Computed values

compound  system  functional  remark  initial-state indium 1s core-electron binding energy minus its mean value in the film without defects [eV]  ΔE_B(In 1s, initial state) with respect to the same site in the defect-free cell [eV]
amorphous phase of In-Ga-Zn-O with 10:1:1 cation stoichiometry  In atom (bonded to 6 O; 2.56 Å from the defect) at an O vacancy holding two H (charge +2; as one H on metal and a hydroxyl; the missing O was bonded to 2 In, 1 Ga and 1 Zn; nearest metals In at 2.1 Å, Zn at 2.2 Å, In at 2.2 Å, Ga at 2.4 Å and Ga at 3.7 Å)  r²SCAN  not checked against measurements; a learned potential made the glass; without the cell's charged background, about 0.2 eV higher per unit of positive charge; with the core hole its sign may differ  0.27  0.33
amorphous InGaZnO4  In atom (bonded to 5 O; 3.21 Å from the defect) at interstitial H (charge +1; as a hydroxyl; nearest metals In at 2.4 Å, In at 2.7 Å, Zn at 2.8 Å, Ga at 2.8 Å and In at 2.9 Å)  r²SCAN  not checked against measurements; a learned potential made the glass; without the cell's charged background, about 0.2 eV higher per unit of positive charge; with the core hole its sign may differ  0.38  -0.04